{"compound": "rhombohedral Mg2TeSe", "space_group": "R-3m", "method": "DFT (r2SCAN)", "energy above hull [meV/atom]": 76, "cohesive energy [eV/atom]": 3.25, "density [g/cm³]": 4.53, "formation energy with spin-orbit coupling [eV/atom]": -1.185}